{"formula": "GaCd2AgS4", "sg": "Pmn21", "xc": "r²SCAN", "size of the Ga NMR quadrupolar coupling C_Q [MHz]": 1.09, "max. NQR freq. (Ga) [MHz]": 0.621}
{"formula": "AlSO2Cl3", "sg": "P-1", "xc": "r²SCAN+rVV10", "size of the S NMR quadrupolar coupling C_Q [MHz]": 35.2, "max. NQR freq. (S) [MHz]": 17.6}
{"formula": "LaMnRhSi2", "sg": "I-4m2", "xc": "r²SCAN", "size of the Mn NMR quadrupolar coupling C_Q [MHz]": 5.99, "max. NQR freq. (Mn) [MHz]": 1.72, "V_zz(Rh) [×10²¹ V/m²]": -0.91, "EFG asymmetry parameter η at the Rh site": 0.33, "V_zz(Si) [×10²¹ V/m²]": -2.48, "EFG asymmetry parameter η at the Si site": 0.99}
{"formula": "Al2IrCoFe2Hf2", "sg": "P-4m2", "xc": "r²SCAN", "size of the Co NMR quadrupolar coupling C_Q [MHz]": 3.04, "max. NQR freq. (Co) [MHz]": 0.652, "V_zz(Al) [×10²¹ V/m²]": 0.29, "EFG asymmetry parameter η at the Al site": 0.88, "size of the Al NMR quadrupolar coupling C_Q [MHz]": 1.02, "max. NQR freq. (Al) [MHz]": 0.276}
{"formula": "Ce2ONCl", "sg": "P3m1", "xc": "r²SCAN", "size of the N NMR quadrupolar coupling C_Q [MHz]": 0.358, "max. NQR freq. (N) [MHz]": 0.276, "V_zz(Cl) [×10²¹ V/m²]": 1.76, "EFG asymmetry parameter η at the Cl site": 0.01, "size of the Cl NMR quadrupolar coupling C_Q [MHz]": 3.47, "max. NQR freq. (Cl) [MHz]": 1.74}
{"formula": "Rh6LaGe3As", "sg": "P-6m2", "xc": "r²SCAN", "size of the Ge NMR quadrupolar coupling C_Q [MHz]": 38.3, "max. NQR freq. (Ge) [MHz]": 6.30, "V_zz(As) [×10²¹ V/m²]": 1.28, "EFG asymmetry parameter η at the As site": 0.00, "size of the As NMR quadrupolar coupling C_Q [MHz]": 9.59, "max. NQR freq. (As) [MHz]": 4.80}
{"formula": "CuNi3Sr2Ge4", "sg": "P-4m2", "xc": "r²SCAN", "size of the Cu NMR quadrupolar coupling C_Q [MHz]": 9.13, "max. NQR freq. (Cu) [MHz]": 4.57}
{"formula": "Sn3Pd2IrLa3", "sg": "P-62m", "xc": "r²SCAN", "size of the Pd NMR quadrupolar coupling C_Q [MHz]": 321, "max. NQR freq. (Pd) [MHz]": 96.2, "V_zz(Sn) [×10²¹ V/m²]": 8.88, "EFG asymmetry parameter η at the Sn site": 0.59}
{"formula": "V2GaN", "sg": "R3m", "xc": "r²SCAN", "size of the N NMR quadrupolar coupling C_Q [MHz]": 0.101, "max. NQR freq. (N) [MHz]": 0.077}
{"formula": "Ga5Pd2La", "sg": "Immm", "xc": "r²SCAN", "size of the Pd NMR quadrupolar coupling C_Q [MHz]": 21.1, "max. NQR freq. (Pd) [MHz]": 6.24}
{"formula": "NdBaNaGe3O9", "sg": "P212121", "xc": "r²SCAN", "size of the Ba NMR quadrupolar coupling C_Q [MHz]": 65.5, "max. NQR freq. (Ba) [MHz]": 34.9}
{"formula": "Mn2AsO6", "sg": "P42/mnm", "xc": "r²SCAN+U", "size of the As NMR quadrupolar coupling C_Q [MHz]": 38.9, "max. NQR freq. (As) [MHz]": 20.4}
{"formula": "Sn3La4Sr2O2", "sg": "I4/mmm", "xc": "r²SCAN", "size of the La NMR quadrupolar coupling C_Q [MHz]": 39.3, "max. NQR freq. (La) [MHz]": 8.18, "V_zz(O) [×10²¹ V/m²]": 0.87, "EFG asymmetry parameter η at the O site": 0.00, "size of the O NMR quadrupolar coupling C_Q [MHz]": 0.541, "max. NQR freq. (O) [MHz]": 0.162}
{"formula": "MoGaInO6", "sg": "P42nm", "xc": "r²SCAN", "size of the Ga NMR quadrupolar coupling C_Q [MHz]": 5.69, "max. NQR freq. (Ga) [MHz]": 3.02, "V_zz(Mo) [×10²¹ V/m²]": 1.67, "EFG asymmetry parameter η at the Mo site": 0.59, "size of the Mo NMR quadrupolar coupling C_Q [MHz]": 0.889, "max. NQR freq. (Mo) [MHz]": 0.252}
{"formula": "chromium(III) sulfide (Cr2S3)", "sg": "R-3c", "xc": "r²SCAN", "size of the S NMR quadrupolar coupling C_Q [MHz]": 7.52, "max. NQR freq. (S) [MHz]": 3.76}
{"formula": "Ag3YS3", "sg": "R-3", "xc": "r²SCAN", "size of the S NMR quadrupolar coupling C_Q [MHz]": 10.1, "max. NQR freq. (S) [MHz]": 5.12}